Calculations on trigonal Ga5AlN3As3 (No. 156) (ε_biax = +2.4% in the (0001) plane) with hybrid DFT (HSE06) yield a N(E) within ~0.4 eV of E_F of 0.064 states/eV per atom.
Calculations on AuCuIn2O2Se2 (P-4m2) with DFT (r2SCAN) yield a ρ_calc of 8.279 g/cm³, an average nearest-neighbour interatomic distance of 2.427 Å, a lattice constant a of 3.840 Å, a cell parameter along the c axis of 9.252 Å and an average In-site bond length (4 nearest neighbors) of 2.183 Å.
Calculations on orthorhombic magnesium lead tin telluride MgPbSn2Te4 (No. 74) (ordering with Imma symmetry, 62% of pairs unlike) with DFT (PBEsol) yield a calculated E_g of 0.00 eV.
Calculations on trigonal Hf3ZrC2S2 (No. 164) with vdW-DF-cx (remark: doubtful: it includes the strain energy of another functional's geometry) yield an E_f of -1.57 eV per atom.
With M06-SX, we obtain for tetragonal Pb2CuInO3S (No. 129) a calculated smallest direct gap of 1.618 eV and a median of the energy distribution of optical transitions of 5.799 eV.
Calculations on rhombohedral copper silver aluminum oxide Cu3AgAl4O8 (No. 166) with DD-RSH-CAM yield a calculated smallest direct gap of 4.222 eV.
With TASK, we obtain for trigonal Hf2Sn3S4Se6 (No. 156) an electron effective mass m* of 0.53 m0.
With DFT (PBEsol), we obtain for rhombohedral sodium scandium oxide NaScO2 (No. 166) (remark: doubtful: the cell is unstable against strain in DFT) a c11 of 199.5 GPa, a c12 of 55.27 GPa, a c13 of 33.07 GPa, a c33 of 288.9 GPa and a c44 of -29.47 GPa.